Calculated properties

r²SCAN gives a Ga atom (bonded to 5 O; 3.55 Å from the defect) at an O vacancy with one H 2.8 Å away (charge -1; as H on metal; the missing O was bonded to 3 Ga; the metals nearest to the vacant site are Ga at 1.5 Å, Ga at 1.7 Å, Ga at 2.2 Å, Ga at 3.2 Å and Ga at 3.3 Å) in amorphous ternary oxide containing indium and gallium in a mole ratio of 1 to 5 (remark: not checked against measurements; a learned potential made the glass; metals trap two of the electrons, and in HSE06 such forms are almost never as stable as charge +1; without the cell's charged background, about 0.2 eV higher per unit of positive charge; with the core hole its sign may differ) an initial-state contribution to the Ga 1s binding energy shift from the average over Ga atoms in the defect-free film of -0.31 eV and an initial-state Ga 1s core-level shift (CLS) from the same atom's binding energy in the pristine structure of 0.14 eV.
r²SCAN gives a Ga atom (with a share of the trapped electrons; neighbours O at 1.84, 1.92 and 1.99 Å; nearest metal In at 2.58 Å; 4.33 Å from the defect) at interstitial H (charge -1; as a hydroxyl; nearest metals Ga at 2.4 Å, In at 2.7 Å, Ga at 2.8 Å, Ga at 3.1 Å and Ga at 3.2 Å) in amorphous ternary oxide containing indium and gallium in a mole ratio of 1 to 2 (remark: not checked against measurements; a learned potential made the glass; metals trap two of the electrons, and in HSE06 such forms are almost never as stable as charge +1; includes a lasting rearrangement of the glass; without the cell's charged background, about 0.2 eV higher per unit of positive charge; with the core hole its sign may differ) an initial-state contribution to the Ga 1s binding energy shift from the average over Ga atoms in the defect-free film of -0.28 eV and an initial-state Ga 1s core-level shift (CLS) from the same atom's binding energy in the pristine structure of -0.57 eV.
r²SCAN gives a Ga atom (bonded to 4 O; 3.18 Å from the defect) at an O vacancy with one H 3.4 Å away (charge -1; as H on metal; the missing O was bonded to 2 Ga and 2 Zn; the metals nearest to the vacant site are Zn at 1.3 Å, Zn at 1.6 Å, Ga at 2.3 Å, In at 2.8 Å and Ga at 3.2 Å) in a-InGaZnO$_{4}$ obtained at a quenching rate of 3 K ps⁻¹ (remark: not checked against measurements; a learned potential made the glass; it may ionize in a larger cell; metals trap two of the electrons, and in HSE06 such forms are almost never as stable as charge +1; without the cell's charged background, about 0.2 eV higher per unit of positive charge; with the core hole its sign may differ) an initial-state contribution to the Ga 1s binding energy shift from the average over Ga atoms in the defect-free film of -0.23 eV and an initial-state Ga 1s core-level shift (CLS) from the same atom's binding energy in the pristine structure of -0.27 eV.
r²SCAN predicts that a Ga atom (bonded to 4 O; 3.67 Å from the defect) at an O vacancy (charge +2; the missing O was bonded to 3 Zn; nearest metals Zn at 1.8 Å, Zn at 1.9 Å, Ga at 3.0 Å, Ga at 3.1 Å and Ga at 3.2 Å) in amorphous ternary oxide containing gallium and zinc in a mole ratio of 1 to 2 (remark: not checked against measurements; a learned potential made the glass; includes a lasting rearrangement of the glass; without the cell's charged background, about 0.2 eV higher per unit of positive charge; with the core hole its sign may differ) has an initial-state contribution to the Ga 1s binding energy shift from the average over Ga atoms in the defect-free film of 0.45 eV and an initial-state Ga 1s core-level shift (CLS) from the same atom's binding energy in the pristine structure of 0.02 eV.
r²SCAN gives a Ga atom (bonded to 4 O; 3.39 Å from the defect) at an O vacancy holding one H (charge +1; as H on metal; the missing O was bonded to 3 Ga; nearest metals Ga at 1.7 Å, Ga at 2.3 Å, Ga at 2.5 Å, Ga at 2.9 Å and Ga at 3.3 Å) in amorphous ternary oxide containing gallium and zinc in a mole ratio of 5 to 1 (remark: not checked against measurements; a learned potential made the glass; without the cell's charged background, about 0.2 eV higher per unit of positive charge; with the core hole its sign may differ) an initial-state contribution to the Ga 1s binding energy shift from the average over Ga atoms in the defect-free film of -0.01 eV and an initial-state Ga 1s core-level shift (CLS) from the same atom's binding energy in the pristine structure of -0.04 eV.